crystal  system  theory  remark  ¹⁷O quadrupole coupling C_Q (eQV_zz/h) [MHz]  η_Q
low-density amorphous InGaZnO4 (4.75 g/cm³)  O atom (bonded to 2 Ga and 1 Zn; 3.24 Å from the defect) at interstitial H (charge +1; as a hydroxyl; nearest metals Zn at 2.6 Å, In at 2.6 Å, In at 2.7 Å, Ga at 3.3 Å and Ga at 3.6 Å)  r2SCAN  such values missed their lab check; a learned potential made the glass; includes a lasting rearrangement of the glass  5.88  0.17